First-principles data

Ca5Y3S8 [R-3m], Pb substituting for Ca (site 1 of 3), 1 in 10
functional: GGA-PBEsol
substitution energy: 3.9 eV

NaSeAsS [Cc], neutral S-on-Se antisite, 32-atom cell, from the pure elements
functional: r2SCAN meta-GGA
formation energy: -0.1 eV

cubic TiS$_{2}$ [No. 227]
functional: r2SCAN meta-GGA
lattice constant a: 9.810 Å

tetragonal La-Y-Sn compound La$_{4}$YSn$_{3}$ [No. 140]
functional: GGA-PBEsol
elastic constant C33: 79.38 GPa
elastic constant C44: 17.98 GPa
Poisson's ratio (Hill average): 0.304
longitudinal speed of sound in a polycrystal: 3.586 km/s
transverse speed of sound in a polycrystal: 1.902 km/s
elastic Debye temperature: 203.6 K

antiperovskite MgCo3C [Pm-3m], In substituting for Mg, 12.5% In
functional: r2SCAN+rVV10
density of states within about 0.4 eV of the Fermi level: 0.767 states/eV per atom
spin polarisation near the Fermi level: -18.52 %
net spin moment of the cell: 20.92 μB
largest spin moment on one atom: 1.004 μB

rhombohedral calcium palladium silicide (Ca$_{2}$Pd$_{6}$Si) [No. 166], (0001) slab, film thickness 15.1 Å
functional: GGA-PBEsol
density of states within about 0.2 eV of the Fermi level: 0.338 states/eV per atom

monoclinic lanthanum tantalum niobium oxide (La$_{2}$TaNbO$_{8}$) [No. 5], neutral tantalum self-interstitial, 24-atom simulation cell, with respect to the elemental phases
functional: r2SCAN meta-GGA
formation energy: 4.2 eV

Zr-V-Ga compound Zr$_{6}$VGa$_{2}$, thin (10$\bar{1}$0)-oriented layer, thickness ≈ 13 Å, indices referred to the ordered cell, Sn substituted for the outermost Ga
functional: DFT-LDA
work function: 4.2 eV

zinc-blende BeO, chlorine-on-oxygen substitution, 1 in every 27 substituted
functional: DFT-LDA
remark: doubtful
net spin moment of the cell: 0.332 μB
largest spin moment on one atom: 0.007 μB

triclinic HSbS$_{2}$ [No. 2], neutral sulfur vacancy defect (next to 1 Sb), 32-atom simulation cell, with respect to the elemental phases
functional: MS1
remark: doubtful: it includes the strain energy of another functional's geometry
formation energy: 1.1 eV

orthorhombic strontium palladium platinum oxide (SrPdPt$_{2}$O$_{6}$) [No. 65], nickel-on-palladium substitution, 1 in every 4 substituted
functional: r2SCAN meta-GGA
substitution energy: -0.4 eV

Sc2HfZr2Co2 [P1]
functional: WC
density of states within about 0.4 eV of the Fermi level: 1.157 states/eV per atom